DFT results

When an O atom (bonded to 1 In, 1 Ga and 1 Zn; 3.24 Å from the defect) at interstitial H (charge -1; as H on metal; nearest metals Ga at 1.6 Å, Zn at 3.0 Å, In at 3.0 Å, Zn at 3.1 Å and Ga at 3.2 Å) in amorphous InGaZnO4 (cooled at 270 K/ps) is calculated with r2SCAN (remark: such values missed their lab check; a learned potential made the glass; usually not the lowest form at this charge; includes a lasting rearrangement of the glass), the C_Q (e²qQ/h) of ¹⁷O is 4.89 MHz and the electric field gradient asymmetry parameter is 0.44.